Calculated properties

We ran r2SCAN-D4//ωB97X-D3(BJ) on the gas-phase dissociative ionization e⁻ + PMe2(NiPr2) → PMe(NiPr2) + CH3⁺ + 2 e⁻ (remark: not checked against measurements) and found that its thermodynamic energy threshold E<sub>thr</sub> at 0 K is 12.86 eV. We ran r2SCAN-D4//ωB97X-D3(BJ) on the gas-phase dissociative ionization e⁻ + ScCl2(OSiMe3) → ScCl(OSiMe3) + Cl⁺ + 2 e⁻ (remark: not checked against measurements) and found that its thermodynamic energy threshold E<sub>thr</sub> at 0 K is 18.33 eV. We ran ωB97M-V//ωB97X-D3(BJ) on the gas-phase dissociative electron attachment e⁻ + Ru(CO)2(tBu-dad) → Ru(CO)2⁻ + tBu-dad (tBu-dad: 1,4-di-tert-butyl-1,4-diazabutadiene) (remark: not checked against measurements; a ground state's spin is unsure) and found that its thermodynamic energy threshold E<sub>thr</sub> at 0 K is 1.58 eV. When the gas-phase dissociative electron attachment e⁻ + SnH(NMe2)2 → Sn(NMe2)2⁻ + H is calculated with CCSD(T)//ωB97X-D3(BJ) (remark: not checked against measurements), the thermodynamic energy threshold E<sub>thr</sub> at 0 K is 0.66 eV. We ran r2SCAN-D4//ωB97X-D3(BJ) on dissociative electron attachment to SnCl<sub>3</sub>(hexafluoroacetylacetonate) in the gas phase, giving SnCl<sub>3</sub> + the hexafluoroacetylacetonate anion (hfac: hexafluoroacetylacetonato) (remark: not checked against measurements) and found that its thermodynamic energy threshold E<sub>thr</sub> at 0 K is -1.08 eV. We ran r2SCAN-D4//ωB97X-D3(BJ) on the gas-phase dissociative ionization e⁻ + NbCl4(OiPr) → NbCl3(OiPr)⁺ + Cl + 2 e⁻ (remark: not checked against measurements) and found that its thermodynamic energy threshold E<sub>thr</sub> at 0 K is 10.07 eV. We ran ωB97M-V//ωB97X-D3(BJ) on the gas-phase dissociative electron attachment e⁻ + PMe2(tBu) → PMe2⁻ + tBu (remark: not checked against measurements) and found that its thermodynamic energy threshold E<sub>thr</sub> at 0 K is 2.22 eV. We ran ωB97M-V//ωB97X-D3(BJ) on the gas-phase ion-pair formation e⁻ + SbCl2(OtBu) → SbCl(OtBu)⁺ + Cl⁻ + e⁻ (remark: not checked against measurements) and found that its thermodynamic energy threshold E<sub>thr</sub> at 0 K is 7.30 eV. When the gas-phase ion-pair formation e⁻ + Zr(allyl)Cl3 → Zr(allyl)Cl2⁺ + Cl⁻ + e⁻ is calculated with CCSD(T)//ωB97X-D3(BJ) (remark: not checked against measurements), the thermodynamic energy threshold E<sub>thr</sub> at 0 K is 7.84 eV. We ran CCSD(T)//ωB97X-D3(BJ) on the gas-phase dissociative electron attachment e⁻ + SeH(NEt2) → SeH⁻ + NEt2 (remark: not checked against measurements) and found that its thermodynamic energy threshold E<sub>thr</sub> at 0 K is -0.09 eV. We ran PBE0-D3(BJ)//ωB97X-D3(BJ) on the gas-phase dissociative electron attachment e⁻ + Mg(NHMe)(NEtMe) → Mg(NHMe)⁻ + NEtMe (remark: not checked against measurements) and found that its thermodynamic energy threshold E<sub>thr</sub> at 0 K is 1.71 eV. When the gas-phase dissociative electron attachment e⁻ + WO2(OtBu)2 → WO2(OtBu)⁻ + OtBu is calculated with B2GP-PLYP-D3(BJ)//ωB97X-D3(BJ) (remark: not checked against measurements), the thermodynamic energy threshold E<sub>thr</sub> at 0 K is 3.07 eV. When the gas-phase ion-pair formation e⁻ + GeH3(hmds) → GeH3⁻ + hmds⁺ (rearranged) + e⁻ (hmds: bis(trimethylsilyl)amido) is calculated with B2GP-PLYP-D3(BJ)//ωB97X-D3(BJ) (remark: not checked against measurements), the thermodynamic energy threshold E<sub>thr</sub> at 0 K is 7.94 eV. When the gas-phase dissociative electron attachment e⁻ + NiCp(OH) → Ni(OH) + Cp⁻ is calculated with CCSD(T)//ωB97X-D3(BJ) (remark: not checked against measurements; spin-contaminated), the thermodynamic energy threshold E<sub>thr</sub> at 0 K is 2.11 eV. When the gas-phase dissociative ionization e⁻ + W(CO)5(PMe3) → W(CO)5 + PMe3⁺ + 2 e⁻ is calculated with B2GP-PLYP-D3(BJ)//ωB97X-D3(BJ) (remark: not checked against measurements), the thermodynamic energy threshold E<sub>thr</sub> at 0 K is 10.24 eV. We ran CCSD(T)//ωB97X-D3(BJ) on gas-phase negative ion formation via e⁻ + (SiCl<sub>3</sub>)<sub>2</sub>O → SiCl<sub>3</sub>OSiCl<sub>2</sub> + Cl⁻ (parent molecule: hexachlorodisiloxane) (remark: not checked against measurements) and found that its thermodynamic energy threshold E<sub>thr</sub> at 0 K is 1.30 eV. When the gas-phase ion-pair formation e⁻ + SiF2(NMe2) → SiF2⁻ + NMe2⁺ (rearranged) + e⁻ is calculated with CCSD(T)//ωB97X-D3(BJ) (remark: not checked against measurements), the thermodynamic energy threshold E<sub>thr</sub> at 0 K is 7.54 eV. When the gas-phase ion-pair formation e⁻ + SiCl3(NHtBu) → SiCl3⁻ + NHtBu⁺ (rearranged) + e⁻ is calculated with CCSD(T)//ωB97X-D3(BJ) (remark: not checked against measurements), the thermodynamic energy threshold E<sub>thr</sub> at 0 K is 6.67 eV. When the gas-phase ion-pair formation e⁻ + IrCp(vtms) → Ir(vtms)⁺ (rearranged) + Cp⁻ + e⁻ (vtms: vinyltrimethylsilane) is calculated with PBE0-D3(BJ)//ωB97X-D3(BJ) (remark: not checked against measurements), the thermodynamic energy threshold E<sub>thr</sub> at 0 K is 8.37 eV. When the gas-phase dissociative ionization e⁻ + CrCp(CO)2(NO) → Cr(CO)2(NO) + Cp⁺ + 2 e⁻ is calculated with ωB97M-V//ωB97X-D3(BJ) (remark: not checked against measurements; the double hybrid and the other functionals disagree; spin-contaminated), the thermodynamic energy threshold E<sub>thr</sub> at 0 K is 12.39 eV. When the gas-phase ion-pair formation e⁻ + VCpF → VCp⁺ + F⁻ + e⁻ is calculated with PBE0-D3(BJ)//ωB97X-D3(BJ) (remark: not checked against measurements), the thermodynamic energy threshold E<sub>thr</sub> at 0 K is 8.93 eV. We ran PBE0-D3(BJ)//ωB97X-D3(BJ) on the gas-phase dissociative electron attachment e⁻ + CoCp(C2Me2)(CO) → CoCp(CO)⁻ + MeC≡CMe (C2Me2: 2-butyne) (remark: not checked against measurements; the double hybrid and the other functionals disagree) and found that its thermodynamic energy threshold E<sub>thr</sub> at 0 K is -0.01 eV. When the gas-phase dissociative ionization e⁻ + Nb(SiMe3)Cl4 → NbCl4⁺ + SiMe3 + 2 e⁻ is calculated with PBE0-D3(BJ)//ωB97X-D3(BJ) (remark: not checked against measurements), the thermodynamic energy threshold E<sub>thr</sub> at 0 K is 9.34 eV. We ran CCSD(T)//ωB97X-D3(BJ) on the gas-phase dissociative ionization e⁻ + Ru(allyl)Br(CO) → Ru(allyl)(CO) + Br⁺ + 2 e⁻ (remark: not checked against measurements; some of this molecule's thresholds have a large triples correction) and found that its thermodynamic energy threshold E<sub>thr</sub> at 0 K is 15.28 eV.